Simulation summary

formula & system & theory & remark & result \\
\hline
amorphous Si3N4 with 4.3 NH2 and 4.3 NH per nm² & H2 adsorbed on a full inhibitor layer of hexafluoroacetylacetone (enol) (bound by Hhfac + NH2* → C5HO2F6* + NH3; 1.7 per nm²), 1.16 nm² cell & transition-state theory on optB88-vdW//r2SCAN+rVV10 & r2SCAN+rVV10 missed its lab check on layers' densities and losses; one patch of a glass that a learned potential made; the slab has a lower form & log10(k$_{des}$/s⁻¹) for molecular desorption at 150 °C 12.0; log10(k$_{des}$/s⁻¹) for molecular desorption at 250 °C 12.0; log10(k$_{des}$/s⁻¹) for molecular desorption at 350 °C 12.0; log10(k$_{des}$/s⁻¹) for molecular desorption at 450 °C 12.0 \\
amorphous SiO2 with 4.1 OH per nm² & (cyclopentadienyl)tris(dimethylamido)hafnium adsorbed on a full inhibitor layer of butyl(dimethylamino)dimethylsilane (bound by SiMe2(nBu)(NMe2) + H* → SiC6H15* + C2H7N; 2.1 per nm²), 1.45 nm² cell & transition-state theory on rev-vdW-DF2//r2SCAN+rVV10 & not checked against measurements; one patch of a glass that a learned potential made; the slab has a lower form; with estimated vibrations & log10(k$_{des}$/s⁻¹) for molecular desorption at 150 °C 12.0 \\
pristine Ru(0001) & dichlorobis(cyclopentadienyl)hafnium adsorbed on a full inhibitor layer of (dimethylamino)trimethylsilane (bound by SiMe3(NMe2) → SiC5H14N* + ½ H2; 1.9 per nm²), 1.57 nm² cell & transition-state theory on optB88-vdW//r2SCAN+rVV10 & not checked against measurements; with estimated vibrations & log10(k$_{des}$/s⁻¹) for molecular desorption at 150 °C 10.6; log10(k$_{des}$/s⁻¹) for molecular desorption at 250 °C 11.9; log10(k$_{des}$/s⁻¹) for molecular desorption at 350 °C 12.8 \\
pristine W(110) & H2 adsorbed on a full inhibitor layer of acetylacetone (enol) (bound by Hacac → C5H7O2* + ½ H2; 2.7 per nm²), 1.48 nm² cell & transition-state theory on optB88-vdW//r2SCAN+rVV10 & r2SCAN+rVV10 missed its lab check on layers' densities and losses & log10(k$_{des}$/s⁻¹) for molecular desorption at 150 °C 12.6; log10(k$_{des}$/s⁻¹) for molecular desorption at 250 °C 12.5; log10(k$_{des}$/s⁻¹) for molecular desorption at 350 °C 12.5; log10(k$_{des}$/s⁻¹) for molecular desorption at 450 °C 12.4 \\